Computed values

- a free-standing (010) film of 6 cation layers cut from antipolar orthorhombic (Pbca) ZrO2, indexed on a 10.1 × 5.3 × 5.1 Å cell, bare: LDA on r2SCAN+rVV10 geometries (remark: not checked against measurements; it may have no barrier to the lower form; only metastable) surface energy (mean of both faces) 1.8 J m-2, ΔE_tot w.r.t. the bulk P21/c phase 505.4 meV per cation, absolute difference in E_vac between the top and bottom surfaces 0.00 eV